Formula, Space group, Theory, Result
CsLaS2, R-3m, r2SCAN, r2SCAN gap without the coupling 2.82 eV
ScCoIr2B2, Cmmm, r2SCAN, resistivity times mean free path along worst axis 32.9 ×10⁻¹⁶ Ω m²
Ti4AlC2Bi, "P-6m2, no. 187", r2SCAN, field gradient Vzz (Bi) -57.8 ×10²¹ V/m²; field gradient's asymmetry (Bi) 0.00; quadrupole coupling size (Bi) 590 MHz; highest NQR line (Bi) 98.3 MHz
Pt5InSi, "P4/mmm, no. 123", r2SCAN, energy of formation -0.60 eV per atom
MnRhTiS4, "Cm, no. 8", r2SCAN, bulk modulus 79 GPa
NbAgZn2, "P4/mmm, no. 123", r2SCAN, mean Bader basin volume (Nb) 16.4 Å³; mean Bader basin volume (Ag) 17.3 Å³; mean Bader basin volume (Zn) 14.5 Å³
Po2Se, "P6_3mc, no. 186", r2SCAN+rVV10, mean electron mass 0.11 electron masses
K4RhO4, "C2/m, no. 12", r2SCAN shifted to the HSE06 gap, refractive index at long wavelengths 1.92; electronic permittivity 3.69; refractive index at 589 nm 2.06; birefringence at long wavelengths 0.408; birefringence at 589 nm 0.552; onset of direct absorption at 1 per μm 2.89 eV
Li3CdGa, "P2_1/m, no. 11", r2SCAN, interband ε2 (0.5 eV) 35; interband ε2 (0.75 eV) 32; interband ε2 (1 eV) 21; interband ε2 (1.25 eV) 15; interband ε2 (1.5 eV) 13; interband ε2 (2 eV) 15
Sr2LaSnSe5, Cmc21, r2SCAN+rVV10, theoretical band gap 0.00 eV
Tl2ZnI4, "P2_1, no. 4", r2SCAN shifted to the HSE06 gap + spin-orbit coupling, onset of direct absorption at 1 per μm 3.13 eV; theoretical onset above band gap 0.12 eV; onset of direct absorption at 10 per μm 3.45 eV; direct absorption at 589 nm 0.00 per μm; efficiency of an ideal solar cell 0.5 μm thick by direct absorption 3.3 %
Mg3In2Ga4, "C2/c, no. 15", r2SCAN, field gradient Vzz (In) -3.41 ×10²¹ V/m²; field gradient's asymmetry (In) 0.75; quadrupole coupling size (In) 63.7 MHz; highest NQR line (In) 10.1 MHz
PtAsBr, "P4_2/mmc, no. 131", r2SCAN+rVV10, mean interband ε2 from 800 to 2500 nm 14
Zr3Ni2RhAl3, "P-62m, no. 189", r2SCAN, permittivity at 633 nm (ε1) 2.0; permittivity at 633 nm (ε2) 29
Ba3NiZn3, "C2/m, no. 12", r2SCAN, elastic constant (C44) 12.6 GPa; elastic constant (C55) 5.6 GPa; elastic constant (C66) 6.9 GPa; elastic constant (C15) -0.4 GPa; elastic constant (C25) 1.9 GPa; elastic constant (C35) 0.8 GPa
PdAlCrO6, "P4_2nm, no. 102", r2SCAN, mean electron mass 0.79 electron masses